Cs₂F₆RbRh (R3̄, no. 148), shear strain of +1.5% between the [112̄0] and [0001] directions by r²SCAN (remark: doubtful: this method may have relaxed the cell to another structure than the given one) → lowest optical phonon at the zone centre (negative if imaginary) 24.06 cm⁻¹, mean electronic relative permittivity 2.410
GeSbSe₃ (R3̄, no. 148), +1% uniaxial strain parallel to [11̄00] by PET-OMat-S+D3(BJ) (machine-learned potential) (remark: without LO-TO splitting) → highest zone-center phonon 305 cm⁻¹
ordered Ge₀.₇₅Si₀.₂₅ (P4̄m2, no. 115), under 2 GPa by GGA-PBEsol → volume 22 Å³ per atom
LaLuO₆Sc₂ (P3m1, no. 156) by GGA-PBEsol → lowest optical phonon at the zone centre (negative if imaginary) 68.85 cm⁻¹, mean electronic relative permittivity 5.031, long-wavelength refractive index (mean over directions) 2.243, birefringence (extraordinary less ordinary index) -0.051
AlCaSb (I4/mmm, no. 139) by r²SCAN → volume 25 Å³ per atom
In₄Mo (Im3̄m, no. 229) by MACE-MPA-0 (machine-learned potential) (remark: without LO-TO splitting) → highest zone-center phonon 208 cm⁻¹
BaNa₂O₂ (P3̄m1, no. 164) by HSE06 → volume 17 Å³ per atom
AlAsInP (Pmm2, no. 25) by PET-OMAD-S (machine-learned potential) → bulk modulus 67 GPa